Calculated properties

Compound, Space group, Case, Method, Remark, Result, expt.
Cu4CrSe4, I-42m, "In substitutional on Cr (InCr), sublattice concentration 1/4", DFT (PBEsol), -, unit-cell parameter a 5.515 angstrom; cell parameter along the c axis 11.26 angstrom; average distance from the dopant site to its 4 nearest neighbors 2.599 angstrom; ΔV_atom/V_atom 2.031 %, -
BaCoGa2, P21/m, -, r2SCAN meta-GGA, "doubtful: the k-mesh, or the interpolation on it, may be too coarse", unit-cell parameter a 4.094 angstrom, -
Mn3Fe6Pt2Pd, Pmm2, "Au substituting for Pt (next to 6 Fe, 6 Mn, 1 Pd and 1 Pt), 1 in 4", r2SCAN meta-GGA, "doubtful: the cells may differ in a second way, such as a distortion that only some of them made, so their differences needn't come from the stated change", unit-cell parameter a 3.999 angstrom; unit cell dimension b 4.026 angstrom; cell parameter along the c axis 10.25 angstrom; average distance from the dopant site to its 14 nearest neighbors 2.842 angstrom; ΔV_atom/V_atom 0.800 %, -
Ca4Zr3TaN8, R-3m, "As substitutional on N (AsN) (next to 3 Ca and 3 Zr), sublattice concentration 1/16", r2SCAN meta-GGA, -, unit-cell parameter a 6.623 angstrom; cell parameter along the c axis 17.05 angstrom; average distance from the dopant site to its 6 nearest neighbors 2.554 angstrom; ΔV_atom/V_atom 4.565 %, -
SrRh2Zn2, I4/mmm, -, r2SCAN meta-GGA, -, unit-cell parameter a 4.290 angstrom; cell parameter along the c axis 10.28 angstrom; mass density 7.449 g/cm3; mean nearest-neighbour distance 2.659 angstrom; minimum interatomic distance 2.487 angstrom, -
BaPdAgSb2, Cmme, -, r2SCAN meta-GGA, -, unit-cell parameter a 6.792 angstrom; unit cell dimension b 6.819 angstrom; cell parameter along the c axis 11.11 angstrom, -
Ga7As5Sb2, R3m, "Zn substitutional on Ga (ZnGa) (site 6 of 7), Zn doping level: 14.3%", r2SCAN meta-GGA, -, unit-cell parameter a 4.061 angstrom; cell parameter along the c axis 71.33 angstrom; average distance from the dopant site to its 4 nearest neighbors 2.509 angstrom; ΔV_atom/V_atom -0.856 %, -
RhMoO5, Pmma, -, r2SCAN meta-GGA, -, unit-cell parameter a 6.889 angstrom; unit cell dimension b 3.749 angstrom; cell parameter along the c axis 6.138 angstrom; mass density 5.841 g/cm3; mean nearest-neighbour distance 1.891 angstrom; avg. distance from Mo to its 5 NNs 1.898 angstrom, -
CdZn3S2Te2, Cm, -, r2SCAN meta-GGA, -, unit-cell parameter a 28.22 angstrom; unit cell dimension b 4.135 angstrom; cell parameter along the c axis 7.204 angstrom, -
C15b MgLaNi4, -, -, r2SCAN meta-GGA, -, unit-cell parameter a 7.075 angstrom, a = 7.179 Å (MgCu4Sn type)
PdNi2S4, I41/amd, "Mn substitutional on Ni (MnNi), sublattice concentration 1/8", DFT (PBEsol), -, unit-cell parameter a 6.755 angstrom; cell parameter along the c axis 9.531 angstrom; average distance from the dopant site to its 6 nearest neighbors 2.267 angstrom; ΔV_atom/V_atom 0.266 %, -
PdAl2, Fm-3m, "Sc substitutional on Al (ScAl), sublattice concentration 1/16", r2SCAN meta-GGA, -, unit-cell parameter a 5.940 angstrom; average distance from the dopant site to its 4 nearest neighbors 2.631 angstrom; ΔV_atom/V_atom 1.926 %, -